Computed values

Formula; Symmetry; Method; Result
rhombohedral Ga2Al2BSb5; R3m; PET-OMAD-S (machine-learned potential); "shear modulus (Hill average) 28.41 GPa; Young's modulus (Hill average) 72.73 GPa; elastic constant C11 93.85 GPa; elastic constant C12 34.41 GPa; elastic constant C13 31.49 GPa; elastic constant C33 115.3 GPa"
Ta2ZrMoP4; P3m1; PET-MAD-S 1.6 (machine-learned potential); "shear modulus (Hill average) 111.5 GPa; Young's modulus (Hill average) 269.9 GPa; elastic constant C11 251.1 GPa; elastic constant C12 75.39 GPa; elastic constant C13 107.8 GPa; elastic constant C33 335.2 GPa"
monoclinic LaYTl2Te2S2; P2/m; PET-MAD-S 1.6 (machine-learned potential); "shear modulus (Hill average) 19.32 GPa; Young's modulus (Hill average) 48.24 GPa; highest zone-centre vibration of the computed cell 227.2 cm⁻¹; Poisson's ratio (Hill average) 0.249; longitudinal speed of sound in a polycrystal 3.103 km/s; transverse speed of sound in a polycrystal 1.794 km/s"
monoclinic Be2Ge2BiSb3; C2; MACE-MPA-0 (machine-learned potential); "shear modulus (Hill average) 22.12 GPa; Young's modulus (Hill average) 59.06 GPa; Poisson's ratio (Hill average) 0.335; longitudinal speed of sound in a polycrystal 3.936 km/s; transverse speed of sound in a polycrystal 1.960 km/s; elastic Debye temperature 219.4 K"